Calculated properties

When NiCo₂O₄ (nickel cobalt oxide) (space group Imma) is calculated with PBE+U, the net moment is 0.57 μB per atom. Measurements on NiCo2O4 (spinel, Fd-3m) find a saturation moment per atom of 0.214 μB.
We ran PBEsol on CsFe₂SiAs (space group I4mm) and found that its net moment is 0.47 μB per atom.
When the Li-Gd-Fe-Ga compound Li₂Gd₂FeGa₈ (space group I4/mmm) is calculated with PBE+U, the net moment is 0.99 μB per atom.
When Fe2Co4ZnSi (space group R-3m) is calculated with r2SCAN, the net moment is 1.27 μB per atom.
We ran PBEsol on Zr₃Mo₂VN₆ (zirconium molybdenum vanadium nitride) (space group P3m1) and found that its net moment is 0.03 μB per atom.
We ran PBE on Re3FeAs10 (space group P-1) and found that its net moment is 0.06 μB per atom.
We ran PBEsol on BaFe₂SnO₆ (barium iron tin oxide) (space group P4/mmm) and found that its net moment is 0.63 μB per atom.
We ran r2SCAN on the Mn-Fe-Co compound MnFeCo₂ (space group P4mm) (+0.5% strain applied along the [100] axis) and found that its net moment is 2.28 μB per atom.
We ran PBE on Pd₃Ni₃Mn₂N₂ (palladium nickel manganese nitride) (space group P4mm) (-1.6% strain applied along the [001] axis) and found that its net moment is 1.01 μB per atom.
When CuFeSe₂ (copper iron selenide) (space group P3m1) ((0001) plane strained biaxially by -0.75%) is calculated with PBE, the net moment is 0.91 μB per atom.
We ran PBEsol on the Fe-Co-Pt-Pd compound Fe₉CoPtPd (space group Pm) and found that its net moment is 2.20 μB per atom.
When NiMn2Se4 (space group Fd-3m) (-0.75% uniaxial strain along [001]) is calculated with PBE (remark: doubtful), the net moment is 0.83 μB per atom.